Task: estimate the r²SCAN+D3(BJ) result for V_{S}^0 (site 1 of 2) in Pt4S2Se5Te (space group P3m1, trigonal) (36-atom supercell, elemental reference states).
Answer: defect formation energy 2.03 eV

Q: What does N12 give for W_{Ta}^0 in TaW2Mo (space group Immm, orthorhombic) (36-atom supercell, elemental reference states) (remark: doubtful: it includes the strain energy of another functional's geometry)?
A: The defect formation energy is 0.36 eV.

Task: estimate the DFT (PBEsol) result for V_{O}^0 (site 3 of 3) in SrCaAl4O8 (space group Imm2, orthorhombic) (42-atom supercell, elemental reference states).
Answer: defect formation energy 6.09 eV

Task: estimate the DFT (PBEsol) result for V_{Cu}^0 in Hf2AgCu (space group P4mm, tetragonal) (32-atom supercell, elemental reference states).
Answer: defect formation energy 1.15 eV

Q: What does r2SCAN meta-GGA give for a neutral Co vacancy in Ca2CoPtN (space group P4/mmm) (30-atom cell, from the pure elements) (remark: doubtful: the cells may be in different spin or electronic states, so their differences needn't come from the stated change)?
A: The defect formation energy is 0.71 eV.

Task: estimate the r2SCAN meta-GGA result for V_{H}^0 (site 1 of 4) in ZnN2H4Te (space group P2_1, monoclinic) (32-atom supercell, elemental reference states).
Answer: defect formation energy 1.47 eV

Q: What does DFT (PBEsol) give for a neutral Ge-on-Sn antisite (next to 3 Ge and 1 Sn) in Sn2Ge5 (space group P-1) (28-atom cell, Sn-rich)?
A: The defect formation energy is -0.09 eV.

Q: What does rSCAN give for V_{W}^0 (next to 2 S and 4 Se) in Nb2W2S3Se5 (space group Pm, monoclinic) (24-atom supercell, elemental reference states) (remark: doubtful: it includes the strain energy of another functional's geometry)?
A: The defect formation energy is 4.04 eV.

Task: estimate the r2SCAN meta-GGA result for a neutral Mo-on-Ge antisite (next to 2 Ge, 1 Mo and 5 Pd) in MoPd2Ge3 (space group Pmc21) (24-atom cell, from the pure elements).
Answer: defect formation energy 2.68 eV

Q: What does AM05 give for a neutral H interstitial in BaMg4In8 (space group C2/m) (26-atom cell, from the pure elements) (remark: doubtful: it includes the strain energy of another functional's geometry)?
A: The defect formation energy is 0.30 eV.

Task: estimate the HSE06 hybrid DFT result for V_{Si}^0 (site 14 of 14) in SnGeSi14 (space group R3m, rhombohedral) (48-atom supercell, elemental reference states) (remark: doubtful: it includes the strain energy of another functional's geometry).
Answer: defect formation energy 2.13 eV

Task: estimate the r²SCAN+rVV10 result for a neutral Al vacancy (next to 1 As and 3 Sb) in InAl3AsSb3 (space group Amm2) (32-atom cell, from the pure elements).
Answer: defect formation energy 3.21 eV

Task: estimate the r²SCAN+SOC result for V_{Sb}^0 (site 3 of 3) in Sr2CaPd3Sb4 (space group P-4m2, tetragonal) (30-atom supercell, elemental reference states) (remark: doubtful: it includes the strain energy of another functional's geometry).
Answer: defect formation energy 1.97 eV

Q: What does r2SCAN meta-GGA give for N_{i}^0 in MnPd14Ga (space group P4/mmm, tetragonal) (32-atom supercell, elemental reference states)?
A: The defect formation energy is 1.49 eV.

Task: estimate the r²SCAN+rVV10 result for a neutral Se vacancy (site 7 of 8) in Nb2WMoSe8 (space group P1) (24-atom cell, from the pure elements).
Answer: defect formation energy 2.80 eV

Q: What does rVV10 give for O_{i}^0 in HfZrTaS6 (space group P312, trigonal) (27-atom supercell, elemental reference states)?
A: The defect formation energy is -1.77 eV.

Task: estimate the r²SCAN+D3(BJ) result for a neutral Mo vacancy in TaMoS4 (space group P-6m2) (24-atom cell, from the pure elements).
Answer: defect formation energy 7.11 eV

Q: What does r2SCAN meta-GGA give for a neutral Li vacancy in LiLa2SbO6 (space group P21/c) (40-atom cell, from the pure elements)?
A: The defect formation energy is 5.65 eV.

Q: What does SevenNet-0 (machine-learned potential) give for V_{Zr}^0 (3-fold site) in Zr4CuN2 (space group P2_1/m, monoclinic) (28-atom supercell, elemental reference states)?
A: The defect formation energy is 2.55 eV.

Task: estimate the revTPSS result for Ca_{i}^0 in CaFeB (space group P4/nmm, tetragonal) (24-atom supercell, elemental reference states) (remark: doubtful: it includes the strain energy of another functional's geometry).
Answer: defect formation energy 2.90 eV

Q: What does r2SCAN meta-GGA give for a neutral Te vacancy (site 5 of 6) in MgCdZn4Te6 (space group Pmm2) (24-atom cell, from the pure elements)?
A: The defect formation energy is 3.29 eV.

Task: estimate the DFT (PBEsol) result for Hg_{i}^0 in CdHg3Zn2Te6 (space group Pm, monoclinic) (24-atom supercell, elemental reference states).
Answer: defect formation energy 1.52 eV

Q: What does MS1 give for Mo_{Ni}^0 in MoCo2Ni (space group I4/mmm, tetragonal) (32-atom supercell, elemental reference states) (remark: doubtful: it includes the strain energy of another functional's geometry)?
A: The defect formation energy is 0.61 eV.

Q: What does HSE06 hybrid DFT give for a neutral Zn vacancy in MgZnSeTe (space group R3m) (28-atom cell, from the pure elements) (remark: doubtful: it includes the strain energy of another functional's geometry)?
A: The defect formation energy is 3.74 eV.